According to HSE06, a defect pair of aluminum-site beryllium and aluminum-site lithium in AlN (aluminum nitride) (charge -1, spin 1, about C1 symmetry, nucleus: N with 1 Be at 1.78 Å, 2 Al at 1.89 to 1.91 Å and 1 Li at 2.18 Å, with the most spin) has an isotropic ¹⁴N hyperfine coupling a of 10.3 MHz, an axial ¹⁴N hyperfine coupling b (A∥ = a + 2b) of 17.9 MHz, a quadrupole coupling eQVzz/h of ¹⁴N of 5.69 MHz, a field-gradient asymmetry η of 0.05, a net spin on the atom (in its Voronoi cell) of 0.774 electrons and a net s spin on the atom (in its PAW sphere) of 0.017 electrons.

At the LAK on r2SCAN geometries level, an O atom (bonded to 1 Ga and 3 Zn at 1.96 to 2.03 Å) in amorphous In-Ga-Zn-O (In:Ga:Zn = 2:1:3) (quenched structure 6, no defects) (remark: such values missed their lab check; a learned potential made the glass) shows a quadrupole coupling C_Q of ¹⁷O of -3.07 MHz.

At the HSE06 ΔSCF on r2SCAN+rVV10 geometries level, a surface Sn atom (bonded to 5 O, and to O of the adsorbate; 1.5 Å below the adsorbate-free surface's top heavy atom; one of 2 alike) beside reacted HCOOH (split into CHO2 (on Sn) and H (on O)) on bare rutile SnO2(110) (coverage 0.78 per nm²) (remark: its lab check passed, but had no case like this; other products may be lower) shows a core-level Sn 3d5/2 binding-energy shift (relative to the substrate's own line) of 0.38 eV.

At the level of a mean-field microkinetic model on optB88-vdW//rev-vdW-DF2 (worse than guessing on published processes), Ni(iPr-DAD)2/Si2H6 thermal ALD of NiSi2 on Si-terminated NiSi2(111) (doses: 10 Pa for 2 s then 100 Pa for 10 s, with 5 s purges, iPr-dad: 1,4-diisopropyl-1,4-diazabutadiene) (remark: this model missed its lab check; growth from the precursor alone may be false; the model has no sink for the precursor's carbon, so any that stays limits growth; no growth of NiSi2; that may be false, as this functional puts deposition too far uphill) shows a net Ni growth per cycle (100 °C) of 0.00 atoms/nm² and a net Si growth per cycle (100 °C) of 0.00 atoms/nm².